Simulation summary

Calculations on an O atom (neighbours Ga at 1.80 Å (which has 4 O), Ga at 1.88 Å (4 O), In at 2.13 Å (5 O); 1.42 Å from the defect) at an O vacancy (charge +2; the missing O was bonded to 1 In and 2 Ga; nearest metals Ga at 1.7 Å, Ga at 1.9 Å, In at 2.2 Å, In at 3.2 Å and Ga at 3.5 Å) in amorphous In-Ga-O with In:Ga = 1:2 (broadened by 1 eV, energy scale aligned to the experimental peak of ZnO) with LAK with a full core hole on r²SCAN geometries (remark: such values missed their lab check; a learned potential made the glass) yield an onset of the O K-edge absorption (where the cross-section reaches 0.25 Mb) of 532.32 eV, a centroid of the O K-edge absorption (over 528 to 548 eV) of 538.78 eV, a peak energy of the O K-edge absorption (1st of 3 peaks) of 534.3 eV, a peak energy of the O K-edge absorption (2nd of 3 peaks) of 536.6 eV and a peak energy of the O K-edge absorption (3rd of 3 peaks) of 539.3 eV.